gaseous MoCl5
functional: PBE0-D3(BJ)
molecular dipole moment: 0.82 D
energy of the highest occupied molecular orbital (HOMO): -7.73 eV
calculated energy gap between the HOMO and LUMO: 2.44 eV
E_ZPE: 17.7 kJ mol⁻¹
S°(298 K): 401 J/(mol K)

amorphous SiO₂ with 4.1 OH/nm², reaction Mo(CO)6 → Mo(CO)5* + CO at a full inhibitor layer of CF3COOH (bound by CF3COOH + OH* → C2O2F3* + H2O; 3.4 per nm²), A = 1.45 nm² per cell
functional: r2SCAN+rVV10
remark: not checked against measurements; one patch of a glass that a learned potential made; the slab has a lower form
reaction energy from the separated reactants to the adsorbed products: 0.85 eV
energy of the separated products relative to the separated reactants: 1.02 eV

Ta_Mo in Mo(110) (site depth 2.1 Å)
functional: rev-vdW-DF2
height of Ta relative to the top atomic plane of the clean surface: -2.13 Å
off-center displacement of Ta: 0.00 Å
r(Ta–nearest Mo): 2.70 Å
Ta Bader charge: 0.57 e
Δr_max (host atoms): 0.05 Å

hexagonal gallium nitride, Fe-for-Ga substitution, neutral charge state, spin moment 5 μ_B, orientationally averaged
functional: PBEsol (partly with r2SCAN force constants) + T-matrix and Boltzmann transport
remark: the same calculation in r2SCAN missed its lab check; leaves out scattering by the defect's spin or reorientation
phononic thermal conductivity at 300 K with 1 × 10¹⁷ defects per cubic centimeter: 224 W/m-K
κ_ph (T = 300 K, n_def = 1 × 10¹⁸ cm⁻³): 224 W/m-K
phonon thermal conductivity at 300 K and a defect density of 1 × 10¹⁹ cm⁻³: 221 W/m-K
lattice thermal conductivity at 300 K for a defect concentration of 1 × 10²⁰ cm⁻³: 199 W/m-K
k_L (300 K, defect conc. 1e21 cm⁻³): 118 W/m-K

the reaction COH* → CO* + H* on Ru(10-11)
functional: optB88-vdW//rev-vdW-DF2
remark: not checked against measurements
reaction energy E_rxn, non-interacting separate adsorbates: -0.60 eV

gaseous Ta(NtBu)(NEtMe)2, name: (tert-butylimido)bis(ethylmethylamido)tantalum
functional: B2GP-PLYP-D3(BJ)//ωB97X-D3(BJ)
remark: not checked against measurements
vertical ionization potential: 6.13 eV
adiabatic IP (cation undergoes rearrangement): 5.41 eV
vertical EA: 0.43 eV
EA_ad: 0.54 eV
vertical detachment energy of the anion: 0.56 eV

the gas-phase reaction HfCp2Me2 + HF → HfCp2MeF + CH4
functional: transition-state theory on ωB97M-V//PBE0-D3(BJ)
remark: not checked against measurements; the reactants first form a complex; the barrier from the reactants' complex may be much higher
base-10 logarithm of the per-molecule reaction rate in s⁻¹ at 200 °C and p(co-reactant) = 100 Pa: 2.1
base-10 logarithm of the per-molecule reaction rate in s⁻¹ at 300 °C and p(co-reactant) = 100 Pa: 2.1
base-10 logarithm of the per-molecule reaction rate in s⁻¹ at 400 °C and p(co-reactant) = 100 Pa: 2.2

amorphous HfO2 with 6.7 F per nm², ligand transfer F* + BCl3 → Cl* + BFCl2, which hands Cl to a top Hf atom (originally bonded to 5 F and 1 O), 1.19 nm² cell
functional: transition-state theory on RPBE//r2SCAN+rVV10
remark: r2SCAN+rVV10 missed its lab check on barriers; a higher saddle may lie on the way; a lower path may exist; much of the barrier may be the way back from a partly reacted state; one patch of a glass that a learned potential made; the barrier may be largely the molecule's release from another site; the surface is metastable, as it has a lower form
log10 of the rate of passing over the activation barrier in s⁻¹ per available site, gas reactant at 1 Torr, 150 °C: -5.8
log10 of the rate of passing over the activation barrier in s⁻¹ per available site, gas reactant at 1 Torr, 250 °C: -4.4
log10 of the rate of passing over the activation barrier in s⁻¹ per available site, gas reactant at 1 Torr, 350 °C: -3.4

dissociation of adsorbed WOF into WF* and O* on Si-terminated t-WSi₂(112) (tetragonal)
functional: harmonic transition-state theory on r2SCAN+rVV10//rev-vdW-DF2
remark: the same calculation in rev-vdW-DF2 missed its lab check on barriers; the surface itself rearranges
log10 of the reverse rate constant in s⁻¹ at 300 °C, per site at unit coverages: 1.1

pair of neutral Rb and Tc atoms in vacuum, lowest electronic state found, head-on collision, vs. center-of-mass energy
functional: scalar-relativistic MP2
remark: not checked against measurements
minimum approach distance at an energy of 3 eV: 1.982 Å
minimum approach distance at an energy of 10 eV: 1.682 Å
minimum approach distance at an energy of 30 eV: 1.432 Å
minimum approach distance at an energy of 100 eV: 1.149 Å
minimum approach distance at an energy of 300 eV: 0.905 Å
minimum approach distance at an energy of 1000 eV: 0.650 Å

gas-phase reaction Zr(MeCp)(NMe2)3 → Zr(MeCp)(NMe2)2 + NMe2
functional: ωB97M(2)//PBE0-D3(BJ)
remark: not checked against measurements
bond dissociation enthalpy at 298 K: 353.1 kJ mol⁻¹

amorphous In-Ga-Zn oxide (In:Ga:Zn = 2:1:1), Zn atom (neighbours O at 1.91, 1.92, 1.94 and 2.04 Å; nearest metal Zn at 2.86 Å; 2.08 Å from the defect) at an O vacancy (charge +2; the missing O was bonded to 3 In and 1 Zn; nearest metals Zn at 2.1 Å, In at 2.2 Å, In at 2.8 Å, In at 2.9 Å and Ga at 3.1 Å)
functional: HSE06 ΔSCF on r2SCAN geometries
remark: not checked against measurements; a learned potential made the glass; includes a lasting rearrangement of the glass; without the cell's charged background, about 0.2 eV higher per unit of positive charge
E_B(Zn 2p) − ⟨E_B(Zn 2p, defect-free film)⟩: 0.47 eV

TiN (100), bare, reaction [C2H3O2]* + Mo(MeCp)(CO)2(NO) → [C2H3O2]Mo(MeCp)(CO)(NO)* + CO (Mo(MeCp)(CO)2(NO) = dicarbonyl(methylcyclopentadienyl)(nitrosyl)molybdenum) at a full inhibitor layer of acetic acid (bound by AcOH → C2H3O2* + ½ H2; 5.6 per nm²), A = 1.78 nm² per cell
functional: r2SCAN+rVV10
remark: not checked against measurements; other bonds change too
reaction energy from the separated reactants to the adsorbed products: 1.45 eV
energy of the separated products relative to the separated reactants: 1.63 eV

Ca₂Na₂O₁₀Ta₃ (space group I4/mmm, #139), structure optimized with r2SCAN
functional: LAK + Boltzmann transport with a constant mean free path
remark: the same calculation in r2SCAN missed its lab check; the mean Hall coefficient's sign depends on the scattering that is assumed; may not be converged; so anisotropic that a polycrystal's value can lie far from the mean; numerically unsure, as it hardly conducts in one direction
ordinary R_H (B ∥ a, B → 0, 295 K): -34.2 ×10⁻¹⁰ m³/C
normal Hall coefficient at 295 K in a weak magnetic field parallel to c (negative for n-type conduction): -13.9 ×10⁻¹⁰ m³/C
295 K ordinary Hall coeff. (low field, avg. over directions, − for electrons, + for holes): -27.5 ×10⁻¹⁰ m³/C

amorphous InGaZnO₄ with 6.9 OH groups/nm², surface O atom (bonded to H and Ga, and to Si of the adsorbate; 0.5 Å below the adsorbate-free surface's top heavy atom) beside intact adsorbed SiCl4, adsorption density 0.86 nm⁻²
functional: PBEsol ΔSCF on r2SCAN+rVV10 geometries
remark: its lab check passed, but had no case like this; one small patch, and a learned potential made the glass; the surface is metastable, as it has a lower form; at best metastable, as a reacted form is lower
E_B(O 1s) (adsorbate-free surface E_vac = 0, calibrated to one experimental line): 537.96 eV
O 1s binding energy shift relative to the substrate peak: 3.31 eV

thermal ALD of NiSi2 on Si-terminated NiSi2(111) from Ni(iPr-dad)2, then SiH2Cl2, doses: 10 Pa for 2 s then 100 Pa for 10 s, with 5 s purges, iPr-dad: 1,4-diisopropyl-1,4-diazabutadiene
functional: a mean-field microkinetic model on rev-vdW-DF2 (worse than guessing on published processes)
remark: this model missed its lab check; growth from the precursor alone may be false; the model has no sink for the precursor's carbon, so any that stays limits growth; some by-products' volatility is assumed; saturation is unsure, as dense layers rebuild the surface; no growth of NiSi2, with solid Si3N4 favoured; that may be false, as this functional puts deposition too far uphill; not yet steady
net number of Ni atoms deposited per unit area per cycle at 200 °C: 0.0074 atoms/nm²
net number of Si atoms deposited per unit area per cycle at 200 °C: 0.00 atoms/nm²

an In vacancy with added 2 H near the interface of amorphous HfO2 on amorphous In3GaZn2O8, 3.2 Å into the amorphous In3GaZn2O8 from interface 1
functional: HSE06 hybrid DFT
remark: one site in one model; the glass itself may hold the carrier; the passivant doesn't stay bonded at the defect; includes a wider rearrangement of the stack; this method missed its lab check
(+2/+1) charge transition level above the VBM of amorphous In₃GaZn₂O₈: 0.39 eV

gaseous AsBr2⁺, singlet, cation of: arsenic dibromide
functional: ωB97X-D3(BJ)
arsenic–bromine distance (centre to ligand): 2.209 Å
Br–As–Br valence angle: 103 deg

polar Pca2₁ phase of HfO₂ with 12.5 cat.% In and compensating vacancies on 3.12% of O sites, fully relaxed Hf₂₈In₄O₆₂ supercell, one special quasi-random structure
functional: HSE06 hybrid DFT
remark: not checked against measurements
mean optical dielectric constant: 4.34

alpha-alumina (space group R3̄c, #167), O vacancy paired with an O vacancy, lowest-energy configuration for each charge state
functional: DD-r2SCAN
remark: not checked against measurements
algebraically smallest eigenvalue of P_ij, the elastic dipole tensor, in the 0 charge state (positive if the crystal expands): -6.9 eV
middle principal value of the elastic dipole tensor P_ij at q = 0 (positive = expands the crystal): -2.6 eV
elastic dipole tensor, max. principal value (q = 0, > 0 for expansion): -0.8 eV

amorphous In-Ga mixed oxide with a molar In-to-Ga ratio of 3:1, O atom (bonded to 3 In and 1 Ga; 3.09 Å from the defect) at an O vacancy holding one H (charge -1; as H on metal; the missing O was bonded to 3 In and 1 Ga; nearest metals Ga at 1.3 Å, In at 1.7 Å, In at 2.6 Å, In at 2.6 Å and In at 3.7 Å)
functional: r2SCAN meta-GGA
remark: such values missed their lab check; a learned potential made the glass; metals trap two of the electrons, and in HSE06 such forms are almost never as stable as charge +1
NQCC C_Q for ¹⁷O: -2.71 MHz
asymmetry parameter of the nuclear quadrupole interaction: 0.37

W (tungsten) (space group Im3̄m, #229), sulfur interstitial at an edge dislocation with Burgers vector b = 1/2⟨111⟩, b = 1/2⟨111⟩, ξ ∥ ⟨112⟩, (110) glide plane, defect repeated periodically every 7.7 Å along the line
functional: r2SCAN on PBEsol geometries
remark: this method missed its lab check
E_b to the dislocation, positive if attractive: 6.39 eV

perovskite SrTiO3 with 1 La for Sr and 1 Al for Ti in 4 formula units, lowest arrangement found, (111) film at 0% biaxial strain, space group P1, pseudocubic axes a ≤ b ≤ c
functional: DFT-LDA
remark: the same calculation in PBEsol on the r2SCAN+rVV10 structure missed its lab check; for one orientation of the dopants
a-axis high-frequency permittivity ε_∞: 5.63
ε^∞_bb: 5.76
ε_∞ along c: 5.72

Ir2 cluster adsorbed on clean alpha-MoO₃(010), putative global minimum, unreacted with the surface
functional: DFT (PBEsol)
remark: the same calculation in r2SCAN+rVV10 missed its lab check
binding energy per atom relative to isolated adatoms (positive = bound): 0.44 eV
energy cost of splitting off one atom as an isolated adatom: 0.87 eV
energy per metal atom referenced to the bulk phase of the metal: 2.85 eV
E_b = (E_slab + n E_atom − E_cluster/slab)/n: 5.52 eV